DFT results

formula, space group, case, method, remark, result
Au3SnP7, P21/m, "Al substituting for Sn, 1 in 4", r²SCAN, -, cell length a 6.316 Å; lattice constant b 10.96 Å; lattice constant c 6.436 Å; mean dopant-site bond length (CN = 6) 2.580 Å; relative change in volume per atom -1.381 %
chalcopyrite Sb2SiZn, -, -, LDA, doubtful: it includes the strain energy of another functional's geometry, formation energy per atom 0.06 eV/atom
Zr8NO2, P-3m1, "(10-10) surface, 5.8 Å film", HSE03, -, computed band-gap energy 0.00 eV
orthorhombic BrF2IRb2, Cmcm, -, HSE06, -, D_calc 3.900 g/cm^3; average distance from each atom to its closest neighbor 2.608 Å; cell length a 5.835 Å; lattice constant b 20.72 Å; lattice constant c 5.857 Å; mean I–neighbor distance (2 nearest neighbors) 2.473 Å